DFT results

Within r2SCAN, rock-salt calcium sulfide (Fm-3m) is found to have a formation energy of -2.5 eV/atom. In experiments on CaS (Fm-3m), the formation enthalpy is -474.9 kJ/mol (oldhamite, 298 K).
Cu2HfSe3 (C2/m) was studied in r2SCAN, where its formation energy equals -0.9 eV/atom.